crystal; space group; method; remark; result
rhombohedral Li₂ReO₃; R3̄c, #167; DFT-LDA; not the ground state; "density of states within about 0.4 eV of the Fermi level 0.489 states/eV per atom; largest spin moment on one atom 0.000 μB"
cubic LiZrRhSn; F4̄3m, #216; MACE-MPA-0 (machine-learned potential); -; "shear modulus (Hill average) 61.43 GPa; Young's modulus (Hill average) 160.5 GPa; elastic constant C11 183.6 GPa; elastic constant C12 115.1 GPa; elastic constant C44 90.80 GPa; Poisson's ratio (Hill average) 0.306"